Q: What does r2SCAN+D4 give for CuHgSeCl [#55]?
A: The mass per unit volume is 6.71 g/cm³ and the energy above the convex hull of competing phases is 17 meV atom⁻¹.
In experiments on CuHgSeCl (orthorhombic), the density is 6.71 g/cm³.

Q: What does r2SCAN give for Ru2NbAl intermetallic [#225]?
A: The calculated E_g is 0.00 eV.

Task: estimate the r2SCAN+D4 result for the platinum selenide PtSe2 [#166].
Answer: ω_max(Γ) without LO-TO splitting 230 cm-1

Q: What does r2SCAN give for the sodium zinc scandium sulfide Na2Zn5Sc2S9 [#156] (temperature: 300)?
A: The highest principal lattice thermal conductivity (LTC) at 300 K from an r2SCAN phonon BTE calculation is 7.34 W m-1 K-1, the r2SCAN phonon thermal conductivity κ_ph in the direction of poorest heat conduction at 300 K is 1.94 W m-1 K-1, the κ_L,max/κ_L,min (r2SCAN, 300 K) is 3.8, the average lattice thermal conductivity κ_L at 300 K without isotope scattering (Boltzmann transport equation, r2SCAN) is 5.71 W m-1 K-1, the r2SCAN average phonon linewidth-to-frequency ratio at 300 K is 1.6 % and the proportion of κ_L due to wave-like phonon tunnelling at 300 K (Boltzmann equation, r2SCAN) is 4 %.

Task: estimate the a learned potential, harmonic, on a structure that the potential relaxed and DFT didn't result for SICl [#15].
Answer: minimum optical mode frequency at Γ from a machine-learning force field (MLFF, imaginary modes negative) 6 cm-1, MLIP highest zone-center phonon frequency without the non-analytical correction 534 cm-1, lowest phonon frequency at cell-doubling wavevectors from a machine-learning potential (negative if imaginary) -11 cm-1 and maximum phonon frequency (machine-learning potential) 536 cm-1

Task: estimate the r2SCAN result for the calcium nickel silicide CaNi4Si [#187].
Answer: magnetic moment per atom 0.00 μ_B/atom

Q: What does HSE06 give for the sodium oxide Na2O2 [#189]?
A: The calculated E_g is 3.99 eV.

Q: What does r2SCAN give for DyPd2Ga3 intermetallic [#191]?
A: The B_0 is 126 GPa.

Task: estimate the r2SCAN+rVV10, for the best-conducting or the mean polarisation result for Ti2O3F [#12].
Answer: lowest plasmon energy for the most conductive or the average polarisation 1.86 eV

Q: What does r2SCAN+rVV10, averaged at 300 K give for KCuZnHfSe4 [#40]?
A: The average hole effective mass is 0.94 m_e.

Task: estimate the r2SCAN+rVV10 result for Cs2S3O6 [#15].
Answer: mass per unit volume 3.57 g/cm³, energy above the convex hull of competing phases 30 meV atom⁻¹ and cohesive energy per atom 4.19 eV atom⁻¹

Q: What does the Bethe-Salpeter equation for an X-ray absorption spectrum (on r2SCAN's bands) give for LiHCl2 [#166]?
A: The X-ray absorption cross section at the first maximum of the lithium K edge from the Bethe–Salpeter equation is 18.04 Mb.

Task: estimate the r2SCAN result for the rhenium aluminum silicide Re2AlSi [#4].
Answer: magnetic moment per atom 0.00 μ_B/atom

Q: What does HSE06 give for K2SeO3 [#147]?
A: The calculated E_g is 5.72 eV.

Q: What does r2SCAN give for the lithium strontium silicide Li2SrSi [#59]?
A: The mass per unit volume is 2.37 g/cm³, the energy above the convex hull of competing phases is -35 meV atom⁻¹, the cohesive energy per atom is 2.76 eV atom⁻¹ and the D(E_F) is 0.09 per eV per atom.

Q: What does r2SCAN+rVV10 give for the thallium molybdenum oxide Tl2MoO4 [#33]?
A: The E_f is -1.67 eV atom⁻¹.

Task: estimate the r2SCAN result for NaIO3 [#161].
Answer: hydrostatic charge constant (d_h) 16.8 pC/N, minimum principal converse piezoelectric coefficient d with the field along the polar axis -3.8 pC/N, maximum shear-mode piezoelectric charge coefficient 24.3 pC/N and max. thickness-shear k² 13.1 %

Task: estimate the HSE06 result for Ba6HgSn3Ta2O18 [I4/m].
Answer: calculated E_g 2.38 eV

Q: What does linear response in r2SCAN give for YRh3H [Pm-3m]?
A: The electron-phonon interaction constant λ is 0.53.

Q: What does r2SCAN give for Mn2RhPd [Fm-3m]?
A: The rms group velocity of electrons at the Fermi energy is 6.32 10⁵ m/s and the squared plasma energy (ħω_p)² of the majority spin channel less that of the minority channel is 5.3 eV².

Task: estimate the r2SCAN+D4 result for YTeCl [#11].
Answer: volume 35.0 Å^3/atom

Q: What does derived from G0W0@r2SCAN (with r2SCAN's spin-orbit coupling added) give for TaI2Br2 [#71]?
A: The calculated absolute offset from 0.95 eV of the G₀W₀ energy gap E_g including spin-orbit interaction is 1.04 eV.

Q: What does DD-RSH-CAM with spin-orbit coupling give for the lead tin fluoride Pb2SnF6 [#39]?
A: The calculated E_g is 5.33 eV.

Q: What does r2SCAN+rVV10 give for orthorhombic Sr2Ge [#62]?
A: The mass per unit volume is 4.14 g/cm³, the energy above the convex hull of competing phases is -64 meV atom⁻¹ and the cohesive energy per atom is 3.31 eV atom⁻¹.